DFT results

1. InGaZnO4 (amorphous), Zn atom (bonded to 4 O; 2.46 Å from the defect) at interstitial H (charge -1; as H on metal; nearest metals Zn at 1.7 Å, Zn at 1.8 Å, In at 2.2 Å, Zn at 2.5 Å and In at 3.2 Å): r2SCAN meta-GGA (remark: not checked against measurements; a learned potential made the glass; usually not the lowest form at this charge; without the cell's charged background, about 0.2 eV higher per unit of positive charge; with the core hole its sign may differ) initial-state Zn 1s binding-energy shift (relative to its element's mean in the defect-free film) 0.21 eV, initial-state Zn 1s binding-energy shift (relative to the same atom without the defect) 0.01 eV
2. Te1 Zn1 in F-43m, shear displacement of 1/2[1-10] across the (111) slip plane, in the shuffle set, with 2×10²⁰ free electrons per cm³: r2SCAN meta-GGA (remark: not checked against measurements) unstable stacking fault energy (also relaxed sideways) 632 mJ/m², fraction of the slip at the energy's maximum (also relaxed sideways) 0.5